transition-state theory on r2SCAN+rVV10 predicts that the reaction Mo(CO)6 → Mo(CO)5* + CO* at a full inhibitor layer of hexanethiol (bound by HexSH → C6H13S* + ½ H2; 5.6 per nm²), less one molecule per cell, on clean TiN(100) surface (in-plane cell area 1.78 nm², pressure of the gas 10 Pa) (remark: not checked against measurements; from a constrained structure, not a true saddle; the final products' energy is unknown; with estimated vibrations) has a log10 of the net rate per site in s⁻¹, ignoring competing reactions (150 °C) of -69.5, a log10 of the net rate per site in s⁻¹, ignoring competing reactions (250 °C) of -56.6 and a log10 of the net rate per site in s⁻¹, ignoring competing reactions (350 °C) of -47.8. rev-vdW-DF2//r2SCAN+rVV10 gives the reaction [C3H5O]* + MoCl5 → Cl* + [C3H5O]MoCl4 at a full inhibitor layer of acetone (bound by acetone → C3H5O* + ½ H2; 4.7 per nm²) on bare W(110) (1.48 nm² cell) (remark: not checked against measurements) a reaction energy (from the separated reactants to the adsorbed products) of -1.50 eV and a reaction energy (from the separated reactants to the separated products) of -0.08 eV. r2SCAN+rVV10 gives the reaction O-H* + HfCp(NMe2)3 → O-Hf(C5H5)(NMe2)2* + HNMe2 (HfCp(NMe2)3 = (cyclopentadienyl)tris(dimethylamido)hafnium) at a full inhibitor layer of 1,2,4-triazole (bound by triazole + OH* → C2H2N3* + H2O; 4.2 per nm²) on amorphous HfO2 surface with an OH density of 6.7 nm⁻² (surface cell area 1.19 nm²) (remark: not checked against measurements; a surface atom is drawn up, over an unknown barrier; one patch of a glass that a learned potential made) a reaction energy (from the separated reactants to the adsorbed products) of -0.30 eV and a reaction energy (from the separated reactants to the separated products) of 0.25 eV. r2SCAN+rVV10 predicts that MoO2Cl2 adsorbed on a full inhibitor layer of phenol (bound by phenol + OH* → C6H5O* + H2O; 4.1 per nm²), less one molecule per cell, on amorphous SiO2 surface with an OH density of 4.1 nm⁻² (surface cell area 1.45 nm²) (remark: one patch of a glass that a learned potential made; the slab has a lower form) has a shortest distance from the molecule's O to the surface's Si of 3.09 Å, a height of the precursor's Mo above the undisturbed layer's top heavy atom of -1.7 Å and a net Bader charge of the adsorbed molecule of -0.05 e. rev-vdW-DF2//r2SCAN+rVV10 predicts that the reaction [C4H10O3Si]H* + Hf(NMe2)4 → [C4H10O3Si]Hf(NMe2)3* + HNMe2 (Hf(NMe2)4 = tetrakis(dimethylamido)hafnium) at a full inhibitor layer of butyltrihydroxysilane (bound by Si(nBu)(OH)3 → SiC4H11O3* + ½ H2; 5.1 per nm²), less one molecule per cell, on bare Ru(0001) slab (surface cell area 1.57 nm²) (remark: not checked against measurements; the reference layer relaxed to a lower form) has a transition-state energy (relative to the separated reactants) of 0.49 eV and an activation barrier (from the adsorbed state) of 1.02 eV.